Relaxed structures from a DFT study of Na on Zn's site in Zn4SeS3 (P-43m)

They can include metastable forms and reference structures, such as a clean host or a free molecule. Learned potentials proposed many of the starting structures, and made any amorphous part.

A periodic cell (NaS18Se6Zn23, charge -1), relaxed in r2SCAN:
48
Lattice="-5.4591 -5.4591 5.4591 -5.4591 5.4591 5.4591 -5.4591 0 -10.9182" pbc="T T T"
Zn -6.888 1.423 -6.854
S -8.061 -2.575 -5.619
Se -5.421 0.027 -5.49
S -8.207 2.725 -5.437
Zn -6.832 -1.366 -4.103
Zn -9.513 1.391 -4.059
Na -9.418 -3.983 -3.967
S -2.728 -0.02 -2.757
S -10.889 2.731 -2.757
S -5.475 -2.721 -2.719
S -8.185 -0.012 -2.729
S -5.41 2.679 -2.73
S -11.074 -2.583 -2.61
Zn -9.567 -1.369 -1.383
Zn -4.05 -1.408 -1.41
Zn -12.29 1.435 -1.42
Zn -6.856 1.387 -1.407
Zn -9.49 4.009 -1.372
S -8.174 -2.714 -0.022
Se -10.933 0.029 0.043
Se -5.448 -0.008 -0.01
S -8.178 2.673 0.043
Zn -9.478 -4.064 1.369
Zn -12.287 -1.45 1.42
Zn -6.863 -1.395 1.391
Zn -9.53 1.394 1.445
Zn -4.039 1.413 1.364
Zn -6.846 4.033 1.403
S -5.477 -2.71 2.728
S -8.186 -0.009 2.742
S -2.715 0.035 2.679
S -5.444 2.698 2.714
S -13.496 -0.177 2.876
Zn -6.852 -4.092 4.049
Zn -4.034 -1.355 4.008
Zn -9.519 -1.411 4.06
Zn -12.294 1.36 4.083
Zn -6.849 1.397 4.066
Zn -4.077 4.061 4.065
S -8.172 -2.721 5.438
Se -5.501 5.417 5.407
Se -10.882 -0.014 5.5
Se -5.457 -0.009 5.455
S -8.204 2.71 5.455
Zn -6.845 4.06 6.824
Zn -6.901 -1.362 6.876
Zn -9.523 1.418 6.893
S -8.21 0.036 8.209

A periodic cell (NaS18Se6Zn23, charge +1), relaxed in r2SCAN:
48
Lattice="-5.4591 -5.4591 5.4591 -5.4591 5.4591 5.4591 -5.4591 0 -10.9182" pbc="T T T"
Zn -7.027 1.188 -6.894
S -8.07 -2.688 -5.58
Se -5.356 0.051 -5.577
S -8.181 2.669 -5.491
Se -11.038 -4.859 -4.85
Zn -6.705 -1.389 -4.258
Zn -9.579 1.362 -4.091
S -11.378 -3.256 -3.27
Na -8.822 -3.136 -3.142
S -8.124 -0.02 -2.837
S -5.448 2.683 -2.816
S -10.884 2.767 -2.812
S -13.624 0 -2.732
S -2.711 -0.029 -2.7
Zn -12.247 1.467 -1.467
Zn -9.431 4.024 -1.458
Zn -4.072 -1.425 -1.406
Zn -6.825 1.417 -1.443
Zn -9.057 -0.984 -1.01
S -8.107 -2.791 -0.037
Se -5.521 -0.052 -0.029
Se -10.929 -0.004 -0.041
S -8.168 2.692 -0.004
Zn -9.468 -4.083 1.393
Zn -12.303 -1.441 1.369
Zn -9.516 1.406 1.4
Zn -4.179 1.374 1.376
Zn -6.876 4.065 1.38
Zn -6.823 -1.451 1.458
Zn -1.469 -1.303 1.466
S -13.521 -0.119 2.747
S -2.973 -0.087 2.738
S -8.188 -0.005 2.711
S -10.919 2.722 2.701
S -5.518 -2.829 2.781
S -5.514 2.739 2.771
Zn -9.613 -1.365 3.942
Zn -12.185 1.245 4.036
Zn -4.135 -1.527 4.113
Zn -6.884 1.364 4.109
Zn -6.958 -4.057 4.167
S -8.43 -2.731 5.36
Se -5.512 -0.073 5.479
Se -10.849 -0.023 5.516
S -8.159 2.765 5.479
Zn -7.081 -1.428 6.68
Zn -9.506 1.443 6.878
Zn -9.268 -1.649 9.266

A periodic cell (NaS18Se6Zn23, charge +3), relaxed in r2SCAN with forces of up to 0.11 eV/Å left:
48
Lattice="-5.4591 -5.4591 5.4591 -5.4591 5.4591 5.4591 -5.4591 0 -10.9182" pbc="T T T"
Zn -6.885 -1.376 -9.401
Zn -7.06 1.199 -6.857
S -8.071 -2.675 -5.618
Se -5.373 0.029 -5.584
S -8.201 2.68 -5.479
Se -11.026 -4.753 -4.718
Zn -6.717 -1.382 -4.206
Zn -9.567 1.348 -4.091
S -11.431 -3.179 -3.194
Na -8.833 -3.102 -3.13
S -8.114 -0.017 -2.831
S -10.855 2.744 -2.784
S -5.442 2.675 -2.797
S -2.693 -0.024 -2.698
Zn -12.252 1.428 -1.476
Zn -4.036 -1.416 -1.394
Zn -6.813 1.415 -1.433
Zn -9.421 4.005 -1.437
Zn -9.062 -0.973 -1.003
S -8.13 -2.8 -0.032
Se -5.514 -0.082 -0.033
Se -10.938 0.002 -0.023
S -8.168 2.673 -0.009
Zn -9.488 -4.104 1.404
Zn -12.293 -1.465 1.366
Zn -9.512 1.408 1.408
Zn -4.196 1.369 1.373
Zn -6.9 4.046 1.372
Zn -6.852 -1.447 1.451
S -5.503 -2.831 2.744
S -13.529 -0.132 2.741
S -2.936 -0.096 2.701
S -8.202 -0.014 2.712
S -10.913 2.727 2.703
S -5.525 2.723 2.734
Zn -3.802 3.775 3.757
Zn -9.588 -1.389 3.957
Zn -6.943 -4.017 4.11
Zn -4.142 -1.521 4.057
Zn -12.196 1.318 4.054
Zn -6.892 1.363 4.076
S -8.405 -2.759 5.379
Se -5.491 -0.062 5.434
Se -10.884 -0.046 5.488
S -8.125 2.769 5.48
Zn -7.084 -1.376 6.654
Zn -9.506 1.435 6.826
S -8.178 0.001 8.162

A periodic cell (NaS18Se6Zn23, charge +3, atomic moments summing to 1.4 μB), relaxed in r2SCAN:
48
Lattice="-5.4591 -5.4591 5.4591 -5.4591 5.4591 5.4591 -5.4591 0 -10.9182" pbc="T T T"
Zn -6.907 -1.356 -9.423
Zn -7.052 1.201 -6.858
S -8.042 -2.662 -5.626
Se -5.39 0.012 -5.573
S -8.209 2.681 -5.487
Se -10.996 -4.748 -4.739
Zn -6.702 -1.377 -4.157
Zn -9.575 1.342 -4.103
S -11.397 -3.187 -3.199
Na -8.812 -3.108 -3.113
S -8.143 -0.031 -2.826
S -10.873 2.749 -2.809
S -5.454 2.67 -2.808
S -2.689 -0.031 -2.695
Zn -12.247 1.412 -1.503
Zn -4.039 -1.407 -1.382
Zn -6.823 1.403 -1.441
Zn -9.457 3.996 -1.443
Zn -9.083 -0.986 -1.002
S -8.153 -2.809 -0.035
Se -5.525 -0.068 -0.033
Se -10.942 0.002 -0.031
S -8.166 2.687 -0.019
Zn -12.278 -1.48 1.337
Zn -9.478 -4.109 1.419
Zn -6.849 -1.449 1.443
Zn -9.509 1.405 1.399
Zn -4.198 1.364 1.362
Zn -6.887 4.042 1.385
S -5.505 -2.826 2.744
S -2.94 -0.089 2.712
S -8.198 -0.015 2.697
S -10.892 2.73 2.712
S -5.518 2.721 2.749
S -13.465 -0.16 2.796
Zn -3.818 3.793 3.776
Zn -9.589 -1.39 3.938
Zn -6.948 -4.007 4.111
Zn -4.158 -1.507 4.067
Zn -12.172 1.341 4.074
Zn -6.889 1.354 4.081
S -8.408 -2.746 5.37
Se -5.503 -0.068 5.452
Se -10.881 -0.05 5.484
S -8.126 2.771 5.473
Zn -7.086 -1.384 6.662
Zn -9.516 1.455 6.82
S -8.201 0.01 8.157

A periodic cell (NaS18Se6Zn23, atomic moments summing to 0.7 μB), relaxed in r2SCAN:
48
Lattice="-5.4591 -5.4591 5.4591 -5.4591 5.4591 5.4591 -5.4591 0 -10.9182" pbc="T T T"
Zn -6.883 1.415 -6.844
S -8.075 -2.593 -5.626
Se -5.417 0.02 -5.488
S -8.204 2.725 -5.438
Zn -6.844 -1.382 -4.111
Zn -9.516 1.383 -4.064
Na -9.498 -4.049 -4.049
S -2.724 -0.021 -2.759
S -10.884 2.733 -2.755
S -5.473 -2.726 -2.735
S -8.18 -0.011 -2.745
S -5.412 2.682 -2.735
S -11.078 -2.59 -2.616
Zn -6.847 -4.089 -1.398
Zn -9.544 -1.374 -1.399
Zn -4.06 -1.411 -1.423
Zn -12.291 1.427 -1.43
Zn -6.853 1.384 -1.42
Zn -9.481 4.012 -1.373
S -8.176 -2.715 -0.031
Se -10.937 0.02 0.024
Se -5.445 -0.004 -0.019
S -8.173 2.672 0.027
Zn -9.478 -4.054 1.366
Zn -12.283 -1.45 1.418
Zn -6.869 -1.382 1.373
Zn -9.529 1.394 1.423
Zn -4.041 1.41 1.351
Zn -6.848 4.03 1.388
S -5.474 -2.695 2.713
S -8.192 -0.007 2.727
S -2.719 0.037 2.686
S -5.452 2.693 2.705
S -13.517 -0.161 2.85
Zn -6.885 -4.015 4.017
Zn -9.525 -1.4 4.049
Zn -4.041 -1.35 4.009
Zn -4.033 4.028 4.028
Zn -6.859 1.392 4.057
Se -5.615 5.314 5.292
S -8.181 -2.705 5.441
Se -5.462 -0.004 5.45
S -8.212 2.709 5.448
Se -10.898 -0.012 5.479
Zn -6.898 -1.348 6.878
Zn -9.548 1.413 6.876
Zn -6.884 4.028 6.875
S -8.217 0.043 8.197

A periodic cell (NaS18Se6Zn23, charge +2, atomic moments summing to 0.7 μB), relaxed in r2SCAN with forces of up to 0.12 eV/Å left:
48
Lattice="-5.4591 -5.4591 5.4591 -5.4591 5.4591 5.4591 -5.4591 0 -10.9182" pbc="T T T"
Zn -6.899 -1.357 -9.408
Zn -7.037 1.198 -6.864
S -8.08 -2.688 -5.597
Se -5.356 0.04 -5.578
S -8.189 2.675 -5.479
Se -11.048 -4.778 -4.761
Zn -6.705 -1.391 -4.232
Zn -9.562 1.352 -4.079
S -11.412 -3.196 -3.216
Na -8.822 -3.072 -3.103
S -8.108 -0.018 -2.829
S -5.448 2.689 -2.798
S -10.863 2.757 -2.788
S -13.627 0.008 -2.743
S -2.696 -0.016 -2.695
Zn -12.247 1.444 -1.469
Zn -4.049 -1.412 -1.395
Zn -6.815 1.419 -1.431
Zn -9.412 4.02 -1.443
Zn -9.038 -0.956 -0.981
S -8.111 -2.795 -0.026
Se -5.509 -0.059 -0.025
Se -10.933 0.006 -0.021
S -8.163 2.687 -0.001
Zn -9.481 -4.081 1.404
Zn -12.296 -1.452 1.371
Zn -9.515 1.413 1.408
Zn -4.179 1.375 1.378
Zn -6.888 4.058 1.382
Zn -6.834 -1.443 1.454
S -13.54 -0.113 2.728
S -2.94 -0.088 2.719
S -8.193 -0.006 2.713
S -10.911 2.731 2.71
S -5.498 -2.819 2.757
S -5.517 2.726 2.75
Zn -3.793 3.782 3.77
Zn -9.597 -1.373 3.951
Zn -12.19 1.283 4.04
Zn -6.943 -4.011 4.121
Zn -4.133 -1.511 4.083
Zn -6.889 1.365 4.093
S -8.409 -2.741 5.371
Se -5.493 -0.058 5.458
Se -10.87 -0.033 5.501
S -8.136 2.773 5.481
Zn -7.081 -1.388 6.664
Zn -9.502 1.436 6.844

A periodic cell (NaS36Se12Zn47, charge -1), relaxed in r2SCAN:
96
Lattice="5.4591 10.9182 5.4591 5.4591 5.4591 -10.9182 -5.4591 10.9182 -5.4591" pbc="T T T"
S 2.722 10.931 -13.654
S 2.86 16.214 -13.516
Zn 4.067 12.313 -12.309
Zn 1.421 14.942 -12.292
Zn 4.067 17.739 -12.306
Zn 4.045 23.238 -12.329
S 2.722 8.203 -10.927
Se -0.001 10.926 -10.92
Se 5.456 10.908 -10.918
S 2.746 13.619 -10.891
Se -0.004 16.386 -10.94
Se 5.485 16.373 -10.89
S 2.723 19.117 -10.938
Se 5.453 21.845 -10.922
Zn 4.016 9.555 -9.495
Zn 1.397 12.325 -9.521
Zn 6.852 12.307 -9.523
Zn -1.39 14.995 -9.534
Zn 4.062 14.978 -9.518
Zn 1.394 17.783 -9.546
Zn 6.863 17.783 -9.511
Zn 4.041 20.442 -9.536
Zn 6.852 23.256 -9.524
S -0.001 8.192 -8.193
S -2.727 10.92 -8.194
S 8.182 10.912 -8.193
S 2.687 10.956 -8.171
S 5.457 13.647 -8.187
S 0.025 13.67 -8.23
S 2.73 16.394 -8.201
S 8.178 16.38 -8.198
S 5.455 19.125 -8.201
S 2.721 21.845 -8.189
S 5.448 24.568 -8.184
S 5.294 8.332 -8.06
Zn 4.044 12.328 -6.853
Zn -1.38 12.353 -6.894
Zn 1.399 14.988 -6.877
Zn 6.863 14.976 -6.861
Zn 4.066 17.782 -6.871
Zn 1.397 20.441 -6.861
Zn 6.857 20.444 -6.863
Zn 4.057 23.242 -6.861
Zn 4.02 6.892 -6.84
Zn 1.383 9.536 -6.848
Zn 6.806 9.549 -6.845
S -2.602 13.793 -5.622
S 2.724 2.732 -5.457
Se -0.004 5.466 -5.458
Se -0.023 10.926 -5.461
S 8.169 13.634 -5.459
S 2.715 13.661 -5.455
Se 10.868 16.332 -5.507
Se 0.038 16.418 -5.481
Se 5.456 16.381 -5.461
S 2.744 19.118 -5.471
S 2.686 8.21 -5.432
Se 5.432 10.958 -5.418
Zn 1.395 6.865 -4.059
Zn 4.037 9.528 -4.056
Zn 1.37 12.325 -4.062
Zn -1.387 15.008 -4.107
Zn 4.053 14.981 -4.059
Zn 9.521 14.989 -4.089
Zn 1.413 17.796 -4.07
Zn 6.868 17.782 -4.064
Zn 4.059 20.446 -4.057
Zn -1.375 9.483 -4.037
Zn 6.845 12.335 -4.044
Na -3.977 12.401 -3.977
S 2.746 5.497 -2.77
S -0.009 2.745 -2.734
S 0.025 8.16 -2.711
S 5.461 8.202 -2.741
S 2.714 10.935 -2.726
S -0.022 13.658 -2.732
S 5.445 13.658 -2.714
S 2.727 16.386 -2.734
S 8.18 16.378 -2.726
S -0.002 19.093 -2.746
Zn 1.422 4.097 -1.44
Zn 4.063 6.869 -1.411
Zn 1.398 9.518 -1.395
Zn 4.045 12.323 -1.39
Zn 1.381 14.982 -1.414
Zn 6.859 14.985 -1.398
Zn 4.056 17.783 -1.4
Zn 1.369 20.449 -1.395
S 2.729 8.188 0.002
Se 5.455 10.923 0
S 2.715 13.664 0
S 2.732 19.109 -0.009
Zn 4.056 9.517 1.406
Zn 6.854 12.324 1.413
Zn 4.054 14.984 1.401
Zn 4.067 12.3 4.069

A periodic cell (NaS36Se12Zn47, charge +1), relaxed in r2SCAN:
96
Lattice="5.4591 10.9182 5.4591 5.4591 5.4591 -10.9182 -5.4591 10.9182 -5.4591" pbc="T T T"
Na 2.106 18.699 -14.046
S 2.811 16.252 -13.555
Zn 4.049 12.297 -12.325
Zn 1.42 14.939 -12.307
Zn 4.074 23.275 -12.293
Se -0.05 16.363 -10.981
S 2.745 19.038 -10.965
Se 5.418 10.866 -10.921
S 2.727 13.602 -10.906
Se 5.424 21.823 -10.924
Se 5.325 6.063 -10.306
Zn 3.846 9.494 -9.696
Zn 1.324 17.753 -9.558
Zn 1.39 12.297 -9.534
Zn 6.799 12.294 -9.539
Zn 4.037 14.946 -9.531
Zn -1.42 14.972 -9.542
Zn 6.891 17.773 -9.457
Zn 4.031 20.423 -9.517
Zn 6.774 23.249 -9.5
S 4.987 7.656 -8.715
S 2.699 16.377 -8.251
S 2.708 10.872 -8.211
S -2.767 10.971 -8.185
S 0.006 13.648 -8.238
S 5.452 13.632 -8.189
S 5.39 19.083 -8.223
S 2.689 21.844 -8.215
S 8.118 21.859 -8.192
S 5.398 24.604 -8.192
S 8.222 16.381 -8.106
Zn 3.837 6.676 -6.888
Zn 1.349 9.5 -6.882
Zn 4.017 12.319 -6.919
Zn -1.378 12.367 -6.859
Zn 1.397 14.966 -6.914
Zn 6.831 14.974 -6.851
Zn 3.992 17.765 -6.886
Zn 1.363 20.444 -6.882
Zn 6.702 20.503 -6.937
Zn 3.986 23.28 -6.874
Zn 9.443 17.855 -6.746
Zn 7.25 9.932 -6.469
S -2.658 13.736 -5.578
S 2.709 8.171 -5.516
Se -0.035 10.893 -5.485
Se 5.408 10.944 -5.458
S 2.684 13.613 -5.495
Se 5.367 16.343 -5.495
Se 0.07 16.448 -5.518
S 2.705 19.135 -5.478
S 7.923 19.128 -5.548
Se 5.383 21.887 -5.474
S -2.767 8.193 -5.417
S 8.202 13.694 -5.445
Zn -1.279 14.987 -4.233
Zn 1.387 6.848 -4.09
Zn 4.022 9.468 -4.076
Zn 1.361 12.278 -4.091
Zn 3.984 14.954 -4.083
Zn 1.416 17.8 -4.06
Zn 6.704 17.763 -4.075
Zn 4.021 20.467 -4.088
Zn -1.382 9.515 -4.019
Zn 6.83 12.375 -4.039
Zn 9.429 15.08 -3.974
S 2.716 5.472 -2.778
S 5.437 8.187 -2.756
S 2.688 10.872 -2.763
S -0.032 13.62 -2.754
S -2.672 16.384 -2.785
S 0.01 8.142 -2.732
S 5.344 13.604 -2.739
S 7.908 16.281 -2.708
S 2.68 16.362 -2.725
S -0.015 19.149 -2.712
S 5.36 19.114 -2.725
Zn 1.643 20.249 -1.596
Zn 1.415 4.072 -1.43
Zn 4.03 6.849 -1.432
Zn 1.395 9.463 -1.409
Zn -1.269 12.134 -1.381
Zn 3.972 12.267 -1.402
Zn 1.354 14.943 -1.404
Zn 4.009 17.743 -1.386
Zn 6.681 14.888 -1.337
S 2.724 8.151 0.015
Se 5.418 10.907 -0.013
S 2.692 13.638 0.007
S 8.108 13.644 0.017
Se 5.379 16.37 0.042
Se 0.089 10.855 0.085
Zn 4.012 9.541 1.392
Zn 6.763 12.334 1.408
Zn 3.99 14.965 1.439
S 5.399 13.649 2.773

A periodic cell (NaS18Se6Zn23, charge +1), relaxed in HSE06 with forces of up to 0.15 eV/Å left:
48
Lattice="-5.4591 -5.4591 5.4591 -5.4591 5.4591 5.4591 -5.4591 0 -10.9182" pbc="T T T"
Zn -6.921 -1.297 -9.45
Zn -7.026 1.189 -6.9
S -8.076 -2.703 -5.571
Se -5.351 0.062 -5.58
S -8.18 2.665 -5.487
Se -11.022 -4.854 -4.848
Zn -6.703 -1.387 -4.266
Zn -9.576 1.36 -4.086
S -11.375 -3.276 -3.294
Na -8.819 -3.138 -3.144
S -8.12 -0.028 -2.84
S -5.443 2.686 -2.81
S -10.881 2.773 -2.811
S -13.623 0.002 -2.728
S -2.708 -0.023 -2.695
Zn -12.246 1.466 -1.467
Zn -9.429 4.029 -1.459
Zn -4.07 -1.425 -1.405
Zn -6.821 1.414 -1.447
Zn -9.063 -0.99 -1.013
S -8.103 -2.797 -0.042
Se -5.517 -0.054 -0.028
Se -10.929 0.004 -0.036
S -8.169 2.684 -0.011
Zn -9.464 -4.08 1.396
Zn -12.3 -1.441 1.366
Zn -9.52 1.411 1.401
Zn -4.188 1.377 1.379
Zn -6.886 4.06 1.381
Zn -6.822 -1.456 1.452
S -13.526 -0.112 2.735
S -2.979 -0.086 2.732
S -8.188 -0.007 2.7
S -10.927 2.727 2.701
S -5.516 -2.831 2.779
S -5.526 2.739 2.778
Zn -3.82 3.82 3.821
Zn -9.61 -1.362 3.947
Zn -12.185 1.241 4.036
Zn -4.134 -1.529 4.12
Zn -6.899 1.365 4.11
Zn -6.954 -4.058 4.171
S -8.428 -2.737 5.366
Se -5.513 -0.066 5.475
Se -10.856 -0.028 5.523
S -8.161 2.777 5.49
Zn -7.077 -1.428 6.683
Zn -9.504 1.439 6.876

A periodic cell (NaS18Se6Zn23, charge -1), relaxed in HSE06:
48
Lattice="-5.4591 -5.4591 5.4591 -5.4591 5.4591 5.4591 -5.4591 0 -10.9182" pbc="T T T"
Zn -6.881 1.419 -6.856
S -8.07 -2.587 -5.608
Se -5.423 0.028 -5.489
S -8.203 2.724 -5.438
Zn -6.834 -1.366 -4.105
Zn -9.518 1.389 -4.065
Na -9.422 -3.993 -3.974
S -2.726 -0.018 -2.753
S -10.89 2.726 -2.753
S -5.475 -2.72 -2.721
S -8.185 -0.007 -2.732
S -5.412 2.681 -2.731
S -11.056 -2.594 -2.616
Zn -6.835 -4.098 -1.377
Zn -9.561 -1.366 -1.382
Zn -4.053 -1.405 -1.408
Zn -12.294 1.427 -1.416
Zn -6.855 1.386 -1.405
Zn -9.495 4.015 -1.373
S -8.177 -2.716 -0.021
Se -10.931 0.028 0.039
Se -5.446 -0.005 -0.007
S -8.179 2.675 0.041
Zn -9.482 -4.069 1.369
Zn -12.289 -1.443 1.416
Zn -6.862 -1.393 1.388
Zn -9.533 1.392 1.441
Zn -4.039 1.412 1.365
Zn -6.845 4.037 1.399
S -5.475 -2.707 2.728
S -8.185 -0.008 2.743
S -2.717 0.027 2.681
S -5.445 2.701 2.714
S -13.504 -0.166 2.87
Zn -4.037 -1.358 4.019
Zn -6.845 -4.091 4.056
Zn -9.522 -1.408 4.061
Zn -6.847 1.399 4.069
Zn -4.078 4.061 4.07
S -8.174 -2.718 5.439
Se -5.494 5.419 5.408
Se -10.883 -0.012 5.497
Se -5.461 -0.007 5.453
S -8.204 2.713 5.457
Zn -6.838 4.062 6.824
Zn -6.892 -1.363 6.878
Zn -9.526 1.417 6.89
S -8.213 0.033 8.207

A periodic cell (NaS18Se6Zn23, charge +3), relaxed in HSE06 with forces of up to 0.14 eV/Å left:
48
Lattice="-5.4591 -5.4591 5.4591 -5.4591 5.4591 5.4591 -5.4591 0 -10.9182" pbc="T T T"
Zn -6.923 -1.463 -9.33
Zn -7.016 1.233 -6.919
Zn -9.514 -1.491 -6.83
Se -5.383 0.07 -5.597
S -8.293 2.612 -5.552
S -8.145 -2.718 -5.505
Zn -6.767 -1.314 -4.316
Se -10.427 -5.028 -4.25
Zn -9.611 1.288 -4.098
S -11.07 -3.226 -3.078
Na -8.43 -3.016 -2.895
S -5.447 -2.654 -2.786
S -13.588 -0.104 -2.783
S -8.163 -0.034 -2.825
S -2.766 -0.013 -2.796
S -10.97 2.585 -2.761
S -5.554 2.76 -2.804
Zn -6.875 1.412 -1.466
Zn -4.024 -1.369 -1.394
Zn -12.389 1.385 -1.401
Zn -9.629 3.884 -1.408
Zn -6.376 -3.675 -0.989
Zn -9.176 -0.931 -1.008
Se -5.527 -0.028 -0.078
S -8.177 -2.707 0.039
Se -11.02 0.015 0.048
S -8.231 2.678 -0.043
Zn -12.425 -1.522 1.234
Zn -4.176 1.341 1.327
Zn -6.942 4.038 1.326
Zn -9.593 -4.049 1.395
Zn -9.539 1.39 1.431
Zn -6.791 -1.36 1.475
S -14.094 -0.192 2.41
S -5.408 -2.812 2.697
S -2.892 -0.057 2.668
S -8.198 -0.006 2.718
S -5.563 2.705 2.664
Zn -7.1 -3.849 3.748
Zn -3.88 3.764 3.711
Zn -9.571 -1.403 3.946
Zn -6.883 1.375 4.073
S -8.306 -2.81 5.358
Se -5.495 -0.084 5.394
Se -10.873 -0.077 5.483
S -8.131 2.781 5.452
Zn -6.925 -1.495 6.649
Zn -9.416 1.349 6.826

A periodic cell (NaS18Se6Zn23, net moment 1 μB), relaxed in HSE06:
48
Lattice="-5.4591 -5.4591 5.4591 -5.4591 5.4591 5.4591 -5.4591 0 -10.9182" pbc="T T T"
Zn -6.912 -1.457 -9.435
Zn -6.855 1.421 -6.831
S -8.096 -2.616 -5.613
Se -5.422 0.003 -5.476
S -8.191 2.724 -5.428
Na -9.504 -4.07 -4.069
Zn -6.852 -1.391 -4.105
Zn -9.515 1.38 -4.061
S -5.468 -2.723 -2.731
S -11.053 -2.629 -2.654
S -8.186 -0.016 -2.742
S -2.718 -0.014 -2.744
S -10.88 2.734 -2.746
S -5.411 2.684 -2.725
Zn -14.873 -1.457 -1.457
Zn -6.862 -4.089 -1.415
Zn -9.55 -1.392 -1.408
Zn -4.075 -1.404 -1.415
Zn -12.276 1.425 -1.405
Zn -6.861 1.386 -1.421
Zn -9.477 4.02 -1.365
S -8.178 -2.721 -0.027
Se -10.92 0.006 0.019
Se -5.449 0.006 -0.012
S -8.164 2.684 0.036
Zn -9.494 -4.054 1.361
Zn -12.269 -1.438 1.422
Zn -6.879 -1.376 1.367
Zn -9.536 1.394 1.418
Zn -4.04 1.408 1.355
Zn -6.843 4.045 1.38
S -5.467 -2.682 2.708
S -8.189 0.004 2.731
S -2.716 0.05 2.706
S -5.443 2.714 2.72
S -13.537 -0.156 2.824
Zn -6.917 -3.954 3.985
Zn -9.533 -1.387 4.044
Zn -4.04 -1.349 4.028
Zn -6.858 1.39 4.059
Se -5.681 5.25 5.222
S -8.187 -2.692 5.447
Se -5.463 0.005 5.447
Se -10.906 0.001 5.468
S -8.202 2.724 5.454
Zn -6.878 -1.352 6.873
Zn -9.55 1.409 6.87
S -8.198 0.053 8.193

A periodic cell (NaS18Se6Zn23, charge +2, net moment 1 μB), relaxed in HSE06 with forces of up to 0.11 eV/Å left:
48
Lattice="-5.4591 -5.4591 5.4591 -5.4591 5.4591 5.4591 -5.4591 0 -10.9182" pbc="T T T"
Zn -6.906 -1.416 -9.368
Zn -7.024 1.181 -6.814
S -8.126 -2.737 -5.568
Se -5.355 0.019 -5.558
S -8.193 2.686 -5.478
Se -11.051 -4.705 -4.71
Zn -6.706 -1.412 -4.234
Zn -9.556 1.344 -4.083
S -11.39 -3.18 -3.199
Na -8.797 -3.052 -3.075
S -8.118 -0.041 -2.835
S -10.851 2.741 -2.777
S -5.447 2.687 -2.804
S -13.633 0.012 -2.731
S -2.693 -0.022 -2.692
Zn -12.252 1.439 -1.454
Zn -4.063 -1.416 -1.397
Zn -6.818 1.416 -1.445
Zn -9.403 4.029 -1.447
Zn -9.053 -0.972 -0.984
S -8.114 -2.81 -0.043
Se -5.515 -0.053 -0.034
Se -10.931 0 -0.024
S -8.158 2.69 -0.008
Zn -9.476 -4.085 1.404
Zn -12.3 -1.438 1.375
Zn -6.837 -1.445 1.435
Zn -9.514 1.413 1.403
Zn -4.203 1.369 1.369
Zn -6.876 4.061 1.374
S -5.48 -2.802 2.737
S -13.583 -0.084 2.685
S -2.912 -0.064 2.711
S -8.19 -0.014 2.704
S -10.914 2.72 2.71
S -5.517 2.732 2.76
Zn -3.812 3.801 3.792
Zn -9.597 -1.377 3.947
Zn -12.195 1.246 4.027
Zn -6.955 -3.964 4.055
Zn -4.116 -1.506 4.086
Zn -6.892 1.362 4.085
S -8.39 -2.747 5.384
Se -5.485 -0.05 5.444
Se -10.86 -0.035 5.497
S -8.13 2.779 5.479
Zn -7.075 -1.347 6.651
Zn -9.498 1.429 6.835

A periodic cell (NaS18Se6Zn23, charge +1), relaxed in DD-RSH-CAM:
48
Lattice="-5.4591 -5.4591 5.4591 -5.4591 5.4591 5.4591 -5.4591 0 -10.9182" pbc="T T T"
Zn -6.912 -1.296 -9.459
Zn -7.02 1.19 -6.902
S -8.085 -2.711 -5.556
Se -5.349 0.061 -5.581
S -8.182 2.667 -5.49
Se -11.004 -4.846 -4.837
Zn -6.7 -1.387 -4.268
Zn -9.577 1.36 -4.091
S -11.338 -3.269 -3.285
Na -8.804 -3.127 -3.135
S -8.124 -0.032 -2.852
S -5.449 2.689 -2.817
S -10.883 2.774 -2.811
S -13.621 0.001 -2.725
S -2.711 -0.031 -2.695
Zn -14.766 -1.606 -1.606
Zn -6.824 1.413 -1.458
Zn -12.252 1.468 -1.467
Zn -9.427 4.035 -1.467
Zn -4.075 -1.424 -1.399
Zn -9.062 -0.993 -1.017
S -8.104 -2.806 -0.046
Se -5.529 -0.051 -0.026
Se -10.931 -0.002 -0.047
S -8.171 2.686 -0.019
Zn -9.461 -4.083 1.399
Zn -12.307 -1.437 1.358
Zn -9.525 1.409 1.394
Zn -4.198 1.379 1.387
Zn -6.885 4.059 1.376
Zn -6.824 -1.464 1.453
S -13.534 -0.095 2.721
S -2.973 -0.088 2.729
S -8.191 -0.008 2.698
S -10.925 2.727 2.7
S -5.519 -2.837 2.784
S -5.531 2.749 2.787
Zn -9.608 -1.367 3.946
Zn -12.181 1.236 4.036
Zn -4.134 -1.532 4.122
Zn -6.899 1.361 4.107
Zn -6.948 -4.072 4.175
S -8.427 -2.749 5.37
Se -5.517 -0.069 5.476
Se -10.846 -0.029 5.522
S -8.159 2.773 5.485
Zn -7.074 -1.434 6.685
Zn -9.498 1.442 6.88

A periodic cell (NaS18Se6Zn23, charge -1), relaxed in DD-RSH-CAM with forces of up to 0.11 eV/Å left:
48
Lattice="-5.4591 -5.4591 5.4591 -5.4591 5.4591 5.4591 -5.4591 0 -10.9182" pbc="T T T"
Zn -6.877 1.416 -6.86
S -8.086 -2.604 -5.591
Se -5.424 0.028 -5.489
S -8.203 2.72 -5.441
Zn -6.837 -1.369 -4.105
Zn -9.518 1.386 -4.065
Na -9.423 -3.996 -3.975
S -2.724 -0.016 -2.751
S -10.893 2.723 -2.752
S -5.478 -2.718 -2.72
S -8.184 -0.009 -2.732
S -5.414 2.681 -2.734
S -11.04 -2.61 -2.632
Zn -6.839 -4.098 -1.381
Zn -9.562 -1.369 -1.386
Zn -4.052 -1.405 -1.407
Zn -12.298 1.424 -1.411
Zn -6.856 1.388 -1.406
Zn -9.498 4.018 -1.377
S -8.177 -2.714 -0.024
Se -10.93 0.028 0.039
Se -5.446 -0.004 -0.008
S -8.182 2.676 0.04
Zn -9.48 -4.068 1.367
Zn -12.293 -1.44 1.412
Zn -6.863 -1.391 1.387
Zn -9.535 1.393 1.443
Zn -4.038 1.412 1.364
Zn -6.844 4.037 1.398
S -5.478 -2.705 2.729
S -8.184 -0.007 2.745
S -2.719 0.025 2.681
S -5.442 2.703 2.717
S -13.52 -0.152 2.854
Zn -4.039 -1.362 4.023
Zn -6.839 -4.092 4.062
Zn -9.525 -1.407 4.061
Zn -6.845 1.401 4.071
Zn -4.076 4.065 4.075
S -8.172 -2.718 5.436
Se -5.476 5.436 5.426
Se -10.884 -0.008 5.497
Se -5.461 -0.009 5.454
S -8.202 2.716 5.46
Zn -6.832 4.067 6.825
Zn -6.888 -1.367 6.876
Zn -9.526 1.419 6.892
S -8.211 0.03 8.207
